First-principles data

Within r2SCAN meta-GGA, the (011) Ge2O6Ti surface (Pbcn, No. 60) is found to have a surface energy of 1.34 J/m2.
the (110) Au3Y surface (I4/mmm, No. 139) was studied in r2SCAN meta-GGA (remark: perhaps lowered by a distortion), where its surface energy equals 1.00 J/m2.
the (0001) Au8BaCaGe8Sc6 surface (P3, No. 143) was studied in r2SCAN meta-GGA, where its surface energy equals 0.76 J/m2.
Within r2SCAN meta-GGA, the (110) BeMgP4Sn2 surface (I-4, No. 82) is found to have a surface energy of 0.86 J/m2.
Within r2SCAN meta-GGA, the (111) In16S16Se7Tl surface (Pmm2, No. 25) (remark: perhaps lowered by a distortion) is found to have a surface energy of 0.41 J/m2.
the (111) Be3GeTe5 surface (P1, No. 1) was studied in r²SCAN+rVV10 (remark: may be polar), where its surface energy equals 0.48 J/m2.
Within r²SCAN+rVV10, the (10-12) surface of ThCo (P63/mmc) (no spin) is found to have a surface energy of 1.67 J/m2.
The (001) surface plane of Al2S3 (aluminum sulfide) (I41/amd, No. 141) was studied in r²SCAN+rVV10, where its surface energy equals 0.43 J/m2.
the (210) pyrochlore Nb2O7Tl2 surface was studied in r²SCAN+rVV10 (remark: perhaps lowered by a distortion), where its surface energy equals 0.94 J/m2.
Within DFT (PBEsol), the (102) surface of KPtGa6 (P4/mmm) (remark: perhaps lowered by a distortion) is found to have a surface energy of 0.80 J/m2.
the (110) Co8Ge surface (I4/mmm, No. 139) was studied in r2SCAN meta-GGA, where its surface energy equals 1.96 J/m2.
The (10-11) surface of RbTbS2 (R-3m) was studied in r2SCAN meta-GGA, where its surface energy equals 0.57 J/m2.
Within r2SCAN meta-GGA, the (001) Co2HfTa3 surface (Fmm2, No. 42) (NSP calculation) is found to have a surface energy of 2.77 J/m2.
Within r²SCAN+U+rVV10, the (102) surface of Ni(NO3)2 (P-1) is found to have a surface energy of 0.30 J/m2.
the (100) BaO4Sr3 surface (Pm-3m, No. 221) was studied in r2SCAN meta-GGA, where its surface energy equals 0.49 J/m2.
Within r2SCAN meta-GGA, the (311) O6RbW2 surface (Fd-3m, No. 227) is found to have a surface energy of 0.73 J/m2.
The (131) surface of LuNi3B2 (Cmmm) (no spin) was studied in r2SCAN meta-GGA, where its surface energy equals 2.24 J/m2.
Within r²SCAN+rVV10, the (102) surface of Li4CuGa2SbS8 (P-42m) (remark: may be polar) is found to have a surface energy of 0.66 J/m2.
Within r2SCAN meta-GGA, the (100) Cd2P4SiSn surface (I-4, No. 82) is found to have a surface energy of 0.90 J/m2.
the (001) As3Hf3K2P4Pd9 surface (Pm, No. 6) was studied in r²SCAN+rVV10, where its surface energy equals 0.95 J/m2.
the (001) MoPaSe16Ti2Zr4 surface (C2/m, No. 12) was studied in r²SCAN+rVV10, where its surface energy equals 0.16 J/m2.
Within r2SCAN meta-GGA, the (110) surface of Pd2TaGa (Fm-3m) is found to have a surface energy of 1.71 J/m2.
Within r²SCAN+rVV10, the (100) HfOZr3 surface (Pm-3m, No. 221) is found to have a surface energy of 1.86 J/m2.
the (10-10) KLa2Te3 surface (P63/mmc, No. 194) was studied in r²SCAN+rVV10, where its surface energy equals 0.59 J/m2.